First-principles data

At the r2SCAN+rVV10 level, an N atom (in a molecule with no bond to the surface; bonded to 2 N; accepting an H bond from O) of intact adsorbed benzotriazole on Si(100)-(2×1):H,OH with one of each on every dimer and all OH along the same edge of the row (coverage = 0.85/nm2) (remark: the surface is metastable, as it has a lower form) shows a shortest N-N bond distance of 1.30 Å, an upper end of the N–N bond-length range of 1.34 Å, a H···acceptor distance of the hydrogen bond accepted from O of 2.03 Å and a z − z(top heavy atom of the adsorbate-free surface) of 1.7 Å.